Compound  Symmetry  Functional  Density of states at the Fermi level [per eV per atom]
tetragonal CaSrSbF$_{2}$  I4mm  DFT-r2SCAN  0.14
tetragonal AlGaRh$_{2}$  P4/mmm  DFT-r2SCAN  0.27